{"formula": "the aqueous cleavage of the Zr-O bond of Zr(OH)3-OZr(OH)3 (a cluster model of ZrO2) by HO2⁻ (keeping its O-O bond)", "case": "3 further explicit waters, etchant at 1 mol/L, a path on which the metal first binds the new group", "xc": "r2SCAN-D4/SMD//B3LYP-D4", "remark": "this method missed its lab check; in ωB97M-V/SMD it lies below a neighboring minimum, so is no barrier from that side; includes the metal's uptake of water; the metal may hold too few waters; forms with a further bridge, which can be much lower, were left out", "ΔG(separated reactants → TS2) at 25 °C (H transfer) [kJ mol⁻¹]": -121.3}
{"formula": "cadmium telluride", "sg": "F-43m", "case": "under (001)[110] shear, all other stress components relaxed", "xc": "r2SCAN", "length of the most stretched Cd–Te bond at 0% shear strain [Å]": 2.838, "length of the most stretched Cd–Te bond at 1.4% shear strain [Å]": 2.842, "length of the most stretched Cd–Te bond at 3.5% shear strain [Å]": 2.847, "length of the most stretched Cd–Te bond at 7% shear strain [Å]": 2.859, "length of the most stretched Cd–Te bond at 10.5% shear strain [Å]": 2.873, "length of the most stretched Cd–Te bond at 14% shear strain [Å]": 2.888}
{"formula": "ruthenium aluminide", "sg": "Pm-3m", "case": "ruthenium atoms randomly occupying aluminum lattice sites, defect concentration 2.8 per 100 sites overall, 6% on the Al sublattice, FM starting configuration, frozen lattice, orientationally averaged, 1/ρ = 1/ρ_↑ + 1/ρ_↓", "xc": "PBEsol + Kubo-Greenwood", "remark": "spin mixing could raise it", "residual resistivity ρ0 [μΩ-cm]": 19.8, "ρ_res/c (c = defect concentration) [μΩ cm per % of sites]": 7.0}
{"formula": "niobium monocarbide", "sg": "Fm-3m", "case": "Ir at an interstitial site (Ir_{i})", "xc": "r2SCAN", "remark": "not checked against measurements; it pushes an atom of C off its site", "solution energy of Ir relative to bulk Ir [eV]": 7.91}
{"formula": "B3 aluminum arsenide", "case": "Mn at an interstitial site (Mn_{i}), chemical potentials referenced to the elemental phases", "xc": "rev-vdW-DF2 with HSE06 band edges", "remark": "a lower state may be missing; not checked against measurements", "defect formation energy at mid-gap [eV]": 2.05, "most stable charge state with the Fermi level at midgap [e]": 2}
{"formula": "disilicon dinitride oxide", "sg": "Cmc2_1", "case": "Bi incorporated on the Si sublattice (BiSi), charge -2, spin 1/2, about C1 symmetry, nucleus: N with 3 Si at 1.72 to 1.74 Å, 3.18 Å from the atom with the most spin", "xc": "r2SCAN on HSE06 geometries", "remark": "this charge is never the stable one", "¹⁴N NQCC [MHz]": -2.24, "site spin magnetisation (Voronoi-cell integration) [electrons]": 0.069}
{"formula": "indium gallium oxide (amorphous, 1 In per 1 Ga)", "case": "In atom (bonded to 5 O; 3.60 Å from the defect) at two interstitial H from a split H2 (charge 0; as one H on metal and a hydroxyl; the metals nearest to either H are In at 1.8 Å, Ga at 2.3 Å, In at 2.7 Å, In at 2.7 Å and In at 2.8 Å)", "xc": "LAK on r2SCAN geometries", "remark": "such values missed their lab check, which had only other elements; a learned potential made the glass", "¹¹⁵In quadrupolar coupling constant C_Q [MHz]": -421}
{"formula": "F⁻-induced cleavage of the Si-C bond of SiF3-CH2F in water (cluster model of an as-deposited or plasma-treated low-k film)", "case": "3 added explicit waters, c(etchant) = 1 mol/L, associative path instead of the lowest path located", "xc": "ωB97M-V/SMD//B3LYP-D4", "remark": "this method missed its lab check; rough, as a constrained structure stands in for a saddle", "activation free energy at 25 °C (largest rise from the reactants or any earlier minimum) [kJ mol⁻¹]": 125.7}
{"formula": "the reaction SiH4* → SiH3* + H* on Si-terminated tetragonal WSi2(112) precovered with 14.5 O per nm²", "case": "1.24 nm² cell", "xc": "harmonic transition-state theory on rev-vdW-DF2", "remark": "this method missed its lab check on clean surfaces' barriers; the surface itself rearranges; the layer rearranges into a lower form than its reference; the layer has a lower arrangement that the search missed; the barrier may be too high, as the path starts above the reactants' lowest state; the layer rearranges into a higher form than its reference, and a lower one may exist; may include a further rebuilding of the surface", "300 °C reverse rate constant per site at unit coverages, log10(k/s⁻¹)": -7.0}
{"formula": "nickel", "sg": "Fm-3m", "case": "B step edge (close-packed, triangular microfacet) on the (111) face, no reconstruction, monolayer-high, from the (553) vicinal surface with 9.2 Å wide terraces", "xc": "RPBE on rescaled PBEsol geometries", "remark": "the same calculation in r2SCAN+rVV10 missed its lab check", "step formation energy E_step per unit cell along the step [meV]": 331, "step energy per unit length [meV/Å]": 131.9}
{"formula": "wurtzite AlN", "sg": "P63mc", "case": "Hf on Al's site next to Si on Al's site, charge 0, atom: Hf with 4 N at 2.02 to 2.17 Å, part of the defect", "xc": "r2SCAN", "ground-state Bader charge of Hf [e]": 2.05}
{"formula": "zinc-blende aluminum antimonide", "case": "N incorporated on the Sb sublattice (NSb), q = -1, 1 unpaired spin", "xc": "r2SCAN", "on-site IFC of N (softest axis) [eV/Å²]": 8.2, "on-site force constant of N along the intermediate principal axis [eV/Å²]": 8.3, "largest eigenvalue of the on-site force-constant matrix of N [eV/Å²]": 8.7}
{"formula": "indium gallium oxide (amorphous, 3 In per 1 Ga)", "case": "In atom (bonded to 5 O; to 6 O without the defect; 3.36 Å from the defect) at an O vacancy holding two H (charge 0; as two H on metals; the missing O was bonded to 2 In and 2 Ga; nearest metals Ga at 1.8 Å, In at 2.3 Å, Ga at 2.5 Å, In at 2.6 Å and Ga at 3.5 Å)", "xc": "HSE06 on r2SCAN geometries", "remark": "such values missed their lab check, which had only other elements; a learned potential made the glass", "¹¹⁵In quadrupolar coupling constant C_Q [MHz]": 291}
{"formula": "amorphous tin zinc oxide (Sn:Zn = 1:1 in atomic ratio) with interstitial hydrogen", "case": "EF at the CBM, referenced to ½H2", "xc": "HISS", "remark": "a learned potential made the glass; the activation energy is too high, to judge by measurements on In-Ga-Zn oxides", "sample-to-sample σ of the lowest-site formation energy plus long-range migration barrier, q = +1 [eV]": 0.09}
{"formula": "monoclinic HfO2", "sg": "P21/c", "case": "C on O's site next to interstitial Li, charge -1, on the O site with 4 Hf at 2.14 to 2.25 Å", "xc": "r2SCAN", "remark": "such values missed their lab check", "O 1s XPS binding energy shift from the pristine host (initial-state approximation, one atom 3.3 Å away from the defect center) [eV]": -0.18, "O 1s binding energy shift from the defect-free crystal in the initial-state approximation, for one atom 3.6 Å from the defect centre (lower value of 2 site types at this distance) [eV]": -0.42, "initial-state chemical shift of the oxygen 1s binding energy, referenced to the perfect lattice, for the atom with the higher value of 2 distinct kinds lying 3.6 Å from the centre of the defect [eV]": -0.27, "O 1s XPS binding energy shift from the pristine host (initial-state approximation, one atom 4.2 Å away from the defect center) [eV]": -0.40, "O 1s XPS binding energy shift from the pristine host (initial-state approximation, one atom 5.2 Å away from the defect center) [eV]": -0.38}
{"formula": "the gas-phase abstraction Al(CH3)2Cl + NH2 → Al(CH2)(CH3)Cl + NH3", "xc": "ωB97M-V//ωB97X-D3(BJ)", "κ_Eckart (highest TS, 100 °C)": 1, "κ_Eckart (highest TS, 200 °C)": 1, "κ_Eckart (highest TS, 300 °C)": 1, "κ_Eckart (highest TS, 400 °C)": 1}